Computed values

Within HSE12s, AgInTeSe (P21) (remark: doubtful: it includes the strain energy of another functional's geometry) is found to have a mixing enthalpy with respect to P21 AgInTe$_2$ and P21 AgInSe$_2$ of 13.18 meV per atom.